DFT results

SiO2(101) (α-cristobalite, 4.9 Si–CH3 nm⁻²), O atom (in N2O; bonded to N, and to Si of the surface) of reacted N2O (turned into CH3N2O (with CH3 from the slab, on Si)), coverage 0.61 × 10¹⁴ cm⁻² by PBEsol ΔSCF on r²SCAN+rVV10 geometries (remark: its lab check passed, but had no case like this; other products may be lower) => O 1s core-electron binding energy (CEBE) from the adsorbate-free substrate's vacuum level on a scale anchored to one measured line 537.01 eV, binding energy offset of the oxygen 1s photoemission peak from the substrate's own peak 0.22 eV